DFT results

## MoTi2Ge2Si4 (#21)
PBEsol results
average volume per atom: 14.1 Å3/atom

## PtPd2Ni4 (R3m)
EAM (force field) results
average volume per atom: 12.7 Å3/atom